Formula, Symmetry, Method, Result
ScHf2Zr, Imm2, r2SCAN, mean Bader basin volume (Sc) 13.4 Å³; mean Bader basin volume (Hf) 27.1 Å³; mean Bader basin volume (Zr) 24.3 Å³
Cs3Hg2SnBr9, P-3m1, r²SCAN+rVV10, plasma frequency 1.18 eV; rms Fermi velocity 5.26 ×10⁵ m/s; resistivity times mean free path 206 ×10⁻¹⁶ Ω m²; lowest plasma frequency 1.09 eV; highest plasma frequency 1.35 eV; resistivity times mean free path along best axis 179 ×10⁻¹⁶ Ω m²
Zr4AgZn3, P4/mmm, r2SCAN, mean interband ε2 from 800 to 2500 nm 32
Zr2Pd5Pt, Pbam, r2SCAN, states at the Fermi level per eV per atom of its element (Zr 4d) 0.54; states at the Fermi level per eV per atom of its element (Pd 4d) 0.054; states at the Fermi level per eV per atom of its element (Pt 5d) 0.042
AuSi, C2/m, r2SCAN, plasma frequency 4.58 eV; rms Fermi velocity 9.69 ×10⁵ m/s; resistivity times mean free path 25.2 ×10⁻¹⁶ Ω m²; lowest plasma frequency 3.18 eV; highest plasma frequency 5.81 eV; resistivity times mean free path along best axis 16.1 ×10⁻¹⁶ Ω m²
C10H6N2O4S2, P2_1/c, r²SCAN+rVV10, energy above hull 260 meV/atom; cohesive energy 5.19 eV/atom; density 1.78 g/cm³
CaZnSbF, P4/nmm, r2SCAN, formation energy -1.90 eV/atom
TlHgAs3S6, P21/c, r2SCAN, calculated least direct gap with spin-orbit coupling 1.84 eV